1. Sc4Al2O [I4/mmm]: r2SCAN meta-GGA V/N 19 Å³ per atom